First-principles data

We ran a collision-limit estimate on r2SCAN-D4//PBE0-D3(BJ) on the gas-phase reaction SeH(OtBu) → SeH + OtBu (remark: not checked against measurements) and found that its upper limit of log10 k∞ (k∞ in s⁻¹) at 200 °C is -4.6, its upper limit of log10 k∞ (k∞ in s⁻¹) at 300 °C is -0.7 and its upper limit of log10 k∞ (k∞ in s⁻¹) at 400 °C is 2.0.

When the gas-phase reaction MoFCl5 → MoCl5 + F is calculated with a collision-limit estimate on ωB97M(2)//PBE0-D3(BJ) (remark: not checked against measurements), the upper limit of log10 k∞ (k∞ in s⁻¹) at 200 °C is -12.8, the upper limit of log10 k∞ (k∞ in s⁻¹) at 300 °C is -7.5 and the upper limit of log10 k∞ (k∞ in s⁻¹) at 400 °C is -3.8.

We ran a collision-limit estimate on ωB97M-V//PBE0-D3(BJ) on the gas-phase reaction InHEt2 → InEt2 + H (remark: not checked against measurements) and found that its upper limit of log10 k∞ (k∞ in s⁻¹) at 200 °C is -16.3, its upper limit of log10 k∞ (k∞ in s⁻¹) at 300 °C is -10.6 and its upper limit of log10 k∞ (k∞ in s⁻¹) at 400 °C is -6.5.

When the gas-phase reaction Sc(NH2)3 → Sc(NH2)2 + NH2 is calculated with a collision-limit estimate on r2SCAN-D4//PBE0-D3(BJ) (remark: not checked against measurements), the upper limit of log10 k∞ (k∞ in s⁻¹) at 200 °C is -26.8, the upper limit of log10 k∞ (k∞ in s⁻¹) at 300 °C is -18.9 and the upper limit of log10 k∞ (k∞ in s⁻¹) at 400 °C is -13.4.

When the gas-phase reaction Se(NEtMe)2 → Se(NEtMe) + NEtMe is calculated with a collision-limit estimate on ωB97M-V//PBE0-D3(BJ) (remark: not checked against measurements), the upper limit of log10 k∞ (k∞ in s⁻¹) at 200 °C is 1.6, the upper limit of log10 k∞ (k∞ in s⁻¹) at 300 °C is 4.9 and the upper limit of log10 k∞ (k∞ in s⁻¹) at 400 °C is 7.2.

We ran a collision-limit estimate on r2SCAN-D4//PBE0-D3(BJ) on the gas-phase reaction Si(CF3)(OMe)3 → Si(OMe)3 + CF3 (remark: not checked against measurements) and found that its upper limit of log10 k∞ (k∞ in s⁻¹) at 200 °C is -19.7, its upper limit of log10 k∞ (k∞ in s⁻¹) at 300 °C is -12.8 and its upper limit of log10 k∞ (k∞ in s⁻¹) at 400 °C is -8.0.

When the gas-phase reaction ZrCl4(NHMe2) → ZrCl4 + HNMe2 is calculated with a collision-limit estimate on ωB97M-V//PBE0-D3(BJ) (remark: not checked against measurements), the upper limit of log10 k∞ (k∞ in s⁻¹) at 200 °C is 6.4, the upper limit of log10 k∞ (k∞ in s⁻¹) at 300 °C is 8.4 and the upper limit of log10 k∞ (k∞ in s⁻¹) at 400 °C is 9.8.

We ran a collision-limit estimate on PBE0-D3(BJ) on the gas-phase reaction GaMe(OMe)2 → Ga(OMe)2 + Me (remark: not checked against measurements) and found that its upper limit of log10 k∞ (k∞ in s⁻¹) at 200 °C is -16.0, its upper limit of log10 k∞ (k∞ in s⁻¹) at 300 °C is -10.0 and its upper limit of log10 k∞ (k∞ in s⁻¹) at 400 °C is -5.8.

We ran a collision-limit estimate on ωB97M-V//PBE0-D3(BJ) on the gas-phase reaction [Y(SH)3]2 → 2 Y(SH)3 (remark: not checked against measurements) and found that its upper limit of log10 k∞ (k∞ in s⁻¹) at 200 °C is -9.7, its upper limit of log10 k∞ (k∞ in s⁻¹) at 300 °C is -4.5 and its upper limit of log10 k∞ (k∞ in s⁻¹) at 400 °C is -0.9.

When the gas-phase reaction ZrBr(NMe2)3 → Zr(NMe2)3 + Br is calculated with a collision-limit estimate on ωB97M-V//PBE0-D3(BJ) (remark: not checked against measurements), the upper limit of log10 k∞ (k∞ in s⁻¹) at 200 °C is -33.7, the upper limit of log10 k∞ (k∞ in s⁻¹) at 300 °C is -24.8 and the upper limit of log10 k∞ (k∞ in s⁻¹) at 400 °C is -18.6.

We ran a collision-limit estimate on PBE0-D3(BJ) on the gas-phase reaction TaCl(OH)4 → Ta(OH)4 + Cl (remark: not checked against measurements) and found that its upper limit of log10 k∞ (k∞ in s⁻¹) at 200 °C is -30.0, its upper limit of log10 k∞ (k∞ in s⁻¹) at 300 °C is -21.6 and its upper limit of log10 k∞ (k∞ in s⁻¹) at 400 °C is -15.8.

We ran a collision-limit estimate on ωB97M-V//PBE0-D3(BJ) on the gas-phase reaction Rh(iPr-amd)(chd) → Rh(iPr-amd) + chd (chd: 1,3-cyclohexadiene, iPr-amd: N,N'-diisopropylacetamidinato) (remark: not checked against measurements; unsure, as CCSD(T) disagrees; a ground state's spin is unsure) and found that its upper limit of log10 k∞ (k∞ in s⁻¹) at 200 °C is -12.2, its upper limit of log10 k∞ (k∞ in s⁻¹) at 300 °C is -6.5 and its upper limit of log10 k∞ (k∞ in s⁻¹) at 400 °C is -2.5.

We ran a collision-limit estimate on CCSD(T)//PBE0-D3(BJ) on the gas-phase reaction Hf(OMe)4(NH3) → Hf(OMe)4 + NH3 (remark: not checked against measurements) and found that its upper limit of log10 k∞ (k∞ in s⁻¹) at 200 °C is 10.1, its upper limit of log10 k∞ (k∞ in s⁻¹) at 300 °C is 11.2 and its upper limit of log10 k∞ (k∞ in s⁻¹) at 400 °C is 11.9.

We ran a collision-limit estimate on CCSD(T)//PBE0-D3(BJ) on the gas-phase reaction Mg(vinyl)Cl → MgCl + vinyl (remark: not checked against measurements) and found that its upper limit of log10 k∞ (k∞ in s⁻¹) at 200 °C is -15.1, its upper limit of log10 k∞ (k∞ in s⁻¹) at 300 °C is -9.4 and its upper limit of log10 k∞ (k∞ in s⁻¹) at 400 °C is -5.4.

We ran a collision-limit estimate on ωB97M(2)//PBE0-D3(BJ) on the gas-phase reaction CuCp(NMe3) → CuCp + NMe3 (remark: not checked against measurements) and found that its upper limit of log10 k∞ (k∞ in s⁻¹) at 200 °C is -2.0, its upper limit of log10 k∞ (k∞ in s⁻¹) at 300 °C is 1.4 and its upper limit of log10 k∞ (k∞ in s⁻¹) at 400 °C is 3.8.

We ran a collision-limit estimate on ωB97M(2)//PBE0-D3(BJ) on the gas-phase reaction NiCl2(C2H4) → NiCl2 + C2H4 (remark: not checked against measurements) and found that its upper limit of log10 k∞ (k∞ in s⁻¹) at 200 °C is 9.2, its upper limit of log10 k∞ (k∞ in s⁻¹) at 300 °C is 10.5 and its upper limit of log10 k∞ (k∞ in s⁻¹) at 400 °C is 11.3.

We ran a collision-limit estimate on ωB97M(2)//PBE0-D3(BJ) on the gas-phase reaction BH2I → BHI + H (remark: not checked against measurements) and found that its upper limit of log10 k∞ (k∞ in s⁻¹) at 200 °C is -31.2, its upper limit of log10 k∞ (k∞ in s⁻¹) at 300 °C is -22.7 and its upper limit of log10 k∞ (k∞ in s⁻¹) at 400 °C is -16.8.

When the gas-phase reaction Ga(NMe2)3 → Ga(NMe2)2 + NMe2 is calculated with a collision-limit estimate on ωB97M(2)//PBE0-D3(BJ) (remark: not checked against measurements), the upper limit of log10 k∞ (k∞ in s⁻¹) at 200 °C is -14.5, the upper limit of log10 k∞ (k∞ in s⁻¹) at 300 °C is -8.4 and the upper limit of log10 k∞ (k∞ in s⁻¹) at 400 °C is -4.1.

When the gas-phase reaction S(OH) → S + OH is calculated with a collision-limit estimate on CCSD(T)//PBE0-D3(BJ) (remark: not checked against measurements), the upper limit of log10 k∞ (k∞ in s⁻¹) at 200 °C is -18.2, the upper limit of log10 k∞ (k∞ in s⁻¹) at 300 °C is -12.2 and the upper limit of log10 k∞ (k∞ in s⁻¹) at 400 °C is -8.0.

When the gas-phase reaction AlCl(NH2)2 → Al(NH2)2 + Cl is calculated with a collision-limit estimate on r2SCAN-D4//PBE0-D3(BJ) (remark: not checked against measurements), the upper limit of log10 k∞ (k∞ in s⁻¹) at 200 °C is -38.4, the upper limit of log10 k∞ (k∞ in s⁻¹) at 300 °C is -28.8 and the upper limit of log10 k∞ (k∞ in s⁻¹) at 400 °C is -22.0.

We ran a collision-limit estimate on PBE0-D3(BJ) on the gas-phase reaction CrCl → Cr + Cl (remark: not checked against measurements) and found that its upper limit of log10 k∞ (k∞ in s⁻¹) at 200 °C is -26.1, its upper limit of log10 k∞ (k∞ in s⁻¹) at 300 °C is -19.0 and its upper limit of log10 k∞ (k∞ in s⁻¹) at 400 °C is -14.0.

When the gas-phase reaction Zr(OH) → Zr + OH is calculated with a collision-limit estimate on r2SCAN-D4//PBE0-D3(BJ) (remark: not checked against measurements; spin-orbit coupling is treated only roughly; a ground state's spin is unsure), the upper limit of log10 k∞ (k∞ in s⁻¹) at 200 °C is -39.6, the upper limit of log10 k∞ (k∞ in s⁻¹) at 300 °C is -29.9 and the upper limit of log10 k∞ (k∞ in s⁻¹) at 400 °C is -23.2.

We ran a collision-limit estimate on ωB97M-V//PBE0-D3(BJ) on the gas-phase reaction InMe2(Me-amd) → InMe(Me-amd) + Me (Me-amd: N,N'-dimethylacetamidinato) (remark: not checked against measurements) and found that its upper limit of log10 k∞ (k∞ in s⁻¹) at 200 °C is -12.2, its upper limit of log10 k∞ (k∞ in s⁻¹) at 300 °C is -6.8 and its upper limit of log10 k∞ (k∞ in s⁻¹) at 400 °C is -3.0.

When the gas-phase reaction TaF4(NMe2) → TaF3(NMe2) + F is calculated with a collision-limit estimate on ωB97M-V//PBE0-D3(BJ) (remark: not checked against measurements), the upper limit of log10 k∞ (k∞ in s⁻¹) at 200 °C is -47.1, the upper limit of log10 k∞ (k∞ in s⁻¹) at 300 °C is -35.8 and the upper limit of log10 k∞ (k∞ in s⁻¹) at 400 °C is -27.9.

When the gas-phase reaction GaH2(OSiMe3) → GaH2 + OSiMe3 is calculated with a collision-limit estimate on ωB97M(2)//PBE0-D3(BJ) (remark: not checked against measurements), the upper limit of log10 k∞ (k∞ in s⁻¹) at 200 °C is -33.7, the upper limit of log10 k∞ (k∞ in s⁻¹) at 300 °C is -24.6 and the upper limit of log10 k∞ (k∞ in s⁻¹) at 400 °C is -18.2.

We ran a collision-limit estimate on ωB97M(2)//PBE0-D3(BJ) on the gas-phase reaction [CuCl]2 → 2 CuCl (remark: not checked against measurements) and found that its upper limit of log10 k∞ (k∞ in s⁻¹) at 200 °C is -8.1, its upper limit of log10 k∞ (k∞ in s⁻¹) at 300 °C is -3.8 and its upper limit of log10 k∞ (k∞ in s⁻¹) at 400 °C is -0.8.

When the gas-phase reaction TiEt2 → TiEt + Et is calculated with a collision-limit estimate on ωB97M(2)//PBE0-D3(BJ) (remark: not checked against measurements; a ground state's spin is unsure), the upper limit of log10 k∞ (k∞ in s⁻¹) at 200 °C is -7.4, the upper limit of log10 k∞ (k∞ in s⁻¹) at 300 °C is -2.7 and the upper limit of log10 k∞ (k∞ in s⁻¹) at 400 °C is 0.5.

We ran a collision-limit estimate on ωB97M(2)//PBE0-D3(BJ) on the gas-phase reaction GaCl(OiPr)2 → Ga(OiPr)2 + Cl (remark: not checked against measurements) and found that its upper limit of log10 k∞ (k∞ in s⁻¹) at 200 °C is -30.4, its upper limit of log10 k∞ (k∞ in s⁻¹) at 300 °C is -22.2 and its upper limit of log10 k∞ (k∞ in s⁻¹) at 400 °C is -16.4.

When the gas-phase reaction SnCl3(OSiH3) → SnCl2(OSiH3) + Cl is calculated with a collision-limit estimate on ωB97M-V//PBE0-D3(BJ) (remark: not checked against measurements), the upper limit of log10 k∞ (k∞ in s⁻¹) at 200 °C is -21.8, the upper limit of log10 k∞ (k∞ in s⁻¹) at 300 °C is -15.0 and the upper limit of log10 k∞ (k∞ in s⁻¹) at 400 °C is -10.2.

We ran a collision-limit estimate on r2SCAN-D4//PBE0-D3(BJ) on the gas-phase reaction La(iBu)Cl2 → LaCl2 + iBu (remark: not checked against measurements) and found that its upper limit of log10 k∞ (k∞ in s⁻¹) at 200 °C is -9.3, its upper limit of log10 k∞ (k∞ in s⁻¹) at 300 °C is -4.2 and its upper limit of log10 k∞ (k∞ in s⁻¹) at 400 °C is -0.7.

We ran a collision-limit estimate on CCSD(T)//PBE0-D3(BJ) on the gas-phase reaction ScCl3(SMe2) → ScCl3 + Me2S (remark: not checked against measurements) and found that its upper limit of log10 k∞ (k∞ in s⁻¹) at 200 °C is 2.9, its upper limit of log10 k∞ (k∞ in s⁻¹) at 300 °C is 5.5 and its upper limit of log10 k∞ (k∞ in s⁻¹) at 400 °C is 7.3.

When the gas-phase reaction [Ga(NMe2)3]2 → 2 Ga(NMe2)3 is calculated with a collision-limit estimate on r2SCAN-D4//PBE0-D3(BJ) (remark: not checked against measurements), the upper limit of log10 k∞ (k∞ in s⁻¹) at 200 °C is 3.5, the upper limit of log10 k∞ (k∞ in s⁻¹) at 300 °C is 6.4 and the upper limit of log10 k∞ (k∞ in s⁻¹) at 400 °C is 8.4.